Calculated properties

| Formula | System | Theory | Remark | Result |
|---|---|---|---|---|
| alpha-quartz SiO2 | S at the O position paired with Ga at the Si position, charge +1, atom: O with 1 S at 1.65 Å and 1 Si at 1.70 Å, 1.6 Å from the defect | r2SCAN ΔSCF | such values missed their lab check | O 1s core-level shift (CLS) referenced to the ideal bulk crystal 1.63 eV; initial-state component of the oxygen 1s XPS chemical shift, referenced to the defect-free host 2.43 eV; ΔEB(O 1s) due to final-state effects (vs. the pristine host) -0.80 eV |
| non-crystalline Al2O3 layer over a non-crystalline InGaZnO4 underlayer | O atom (bonded to 1 H at 0.97 Å, 1 Al at 1.94 Å and 1 Ga at 1.95 Å; bonded to the added H; 0.8 Å into the amorphous InGaZnO4 from the interface) at a Ga vacancy with added 2 H (charge +1; 2.0 Å into the amorphous InGaZnO4 from the interface) in a stack | PBEsol ΔSCF on HSE06 geometries | atoms' shifts narrowly missed their lab check; one small model of the interface; includes a wider rearrangement of the stack; a lower structure may be missing | O 1s binding energy shift with respect to the same atom without the defect 1.52 eV; ΔEB^initial(O 1s) vs. the same atom without the defect 0.81 eV; final-state component of the O 1s CLS vs. the same atom in the defect-free cell 0.71 eV |